{"formula": "beta-Si3N4", "sg": "P63/m", "case": "Ti on Si's site next to interstitial H, charge +1", "xc": "r2SCAN meta-GGA", "Bader charge on a single N atom at 2.8 Å from the defect centre, the higher of 2 distinct values there [e]": -2.02, "N Bader charge (one atom, 2.9 Å from the defect center) [e]": -2.31, "q_Bader(Si) averaged over 2 atoms 3.3 Å from the defect center [e]": 3.08, "N Bader charge (one atom, 3.3 Å from the defect center) [e]": -2.31, "N Bader charge (one atom, 3.5 Å from the defect center) [e]": -2.31, "Si Bader charge (one atom, 3.7 Å from the defect center) [e]": 3.09}